AgTa2Sb3 (silver tantalum antimonide) in P-4m2, No. 115, neutral antimony vacancy defect (VSb) (5-fold site), 24-atom cell, from the pure elements
functional: PBEsol
formation energy E_f: 3.78 eV

SnPb2Mg3Se6 in C2/m, (010) surface, 18.5 Å film
functional: MACE-MPA-0 (machine-learned potential)
surface energy γ: 0.32 J m⁻²

Sb1 Sc1 Se2 Te1 in R3m, No. 160, 2D slab, 1 layer
functional: rev-vdW-DF2
remark: doubtful
ionization energy: 6.27 eV

orthorhombic Co2P, (001) facet, 13.1 Å film
functional: PBE
remark: doubtful: it includes the strain energy of another functional's geometry
surface energy γ: 1.95 J m⁻²

wurtzite InP in P63mc, No. 186, (11-20) facet, 8.4 Å film
functional: PBE
ionization energy: 5.38 eV
expt.: InP (F-43m): ionisation energy 5.75 eV

Ga3AlAs4 (gallium aluminum arsenide) in P-4m2, No. 115, under +1% of biaxial strain in the (001) plane
functional: PBEsol
remark: doubtful
c-axis lattice parameter: 11.15 Å

Li1 N3 Si2 in Cmc21, No. 36
functional: PET-MAD-S 1.6 (machine-learned potential)
ΔE_f: -1.34 eV/atom

In in I4/mmm, (001) surface, 18.0 Å film
functional: PBEsol
surface energy γ: 0.50 J m⁻²
expt.: In (I4/mmm): mean surface energy 0.63 J/m² (generally measured just below the melting point)

SiGe7 in P-43m
functional: GFN1-xTB (tight binding)
V/N: 24.0 Å3/atom

ScCoTe (scandium cobalt telluride) in F-43m, No. 216
functional: PBE
V/N: 18.5 Å3/atom

ZnI2 (zinc iodide), 2D slab
functional: LDA
CBM depth below vacuum: 3.30 eV

RbFe2As2 (rubidium iron arsenide) in I4/mmm, No. 139, (101) facet, 7.2 Å film
functional: PBEsol
DOS near E_F (about ±0.2 eV): 0.825 states/eV per atom
maximum local spin moment: 2.158 μ_B

Mn-Fe compound Mn2Fe3 in C2/m, No. 12
functional: SevenNet-0 (machine-learned potential)
remark: without LO-TO splitting
maximum zone-center phonon frequency (no LO-TO splitting): 287 cm^-1

w-BN in P63mc, (11-20) surface, 8.9 Å film
functional: PBEsol
surface energy γ: 2.55 J m⁻²

O2 Si1, (110)-cut slab, about 11 Å thick, with S for the outermost O
functional: HSE06
CBM depth below vacuum: 3.57 eV

Cs-Rb compound CsRb3 in Fm-3m, No. 225, (110) facet, 8.0 Å film
functional: r2SCAN
remark: doubtful: it includes the strain energy of another functional's geometry
surface energy γ: 0.09 J m⁻²

hcp Ru, (0001) facet, 6.4 Å film
functional: PBEsol
mean nearest-neighbour distance: 2.572 Å
film thickness t from the outermost nuclear positions: 4.098 Å
minimum distance between any two atoms: 2.572 Å

Fe in Fm-3m, No. 225, (001) facet, 10.2 Å film
functional: PBEsol
mean nearest-neighbour distance: 2.396 Å
film thickness t from the outermost nuclear positions: 9.131 Å
minimum distance between any two atoms: 2.350 Å

ScInN2 (scandium indium nitride) in P4/mmm, No. 123, (110) facet, 11.4 Å film
functional: WC
remark: doubtful: it includes the strain energy of another functional's geometry
surface energy γ: 1.03 J m⁻²

KRb2Bi in F-43m
functional: LDA
bulk elastic modulus: 14 GPa

tolbachite (CuCl2), 2D slab, 2 layers
functional: LDA
vacuum work function: 6.79 eV

AgCuAl3 in P3m1
functional: WC
DOS near E_F (about ±0.4 eV): 0.299 states/eV per atom

Cu-Sn compound CuSn4 in Ccce, No. 68, (110) facet, 8.3 Å film
functional: MS2
vacuum work function: 4.14 eV

As2 Ga2 In1 Sb1 in Cm, No. 8, neutral indium vacancy defect (VIn), under -1% of biaxial strain in the (001) plane (on the ordered crystal's own axes), 30-atom cell
functional: PBEsol
mean radial displacement of the defect's first coordination shell (positive outward): -0.401 Å
maximum atomic displacement in the host lattice: 0.572 Å